Calculated properties

formula, case, method, remark, excess energy of Li on a substitutional site over the most favorable Li configuration there [eV], substitutional lithium–rhodium vacancy pair energy relative to the most stable lithium state there [eV], energy of the Li interstitial/interstitialcy relative to the lowest-energy Li configuration there [eV]
interphase-boundary diffusion of Li along coincidence-matched Rh(111)/Al-terminated α-Al₂O₃(0001), "near-coincidence 3:1 cell, rotated through 30°, Al₂O₃ layer under -2.2% and -2.2% in-plane strain", DFT (PBEsol), the same calculation in r2SCAN missed its lab check; an idealized interface; the cell's two interfaces act on each other across the thin layer, 0.19, 0.59, 0.00